Ca2Au2Ag2Si3Ge (C2) | PET-MAD-S 1.6 (machine-learned potential) | K0: 86 GPa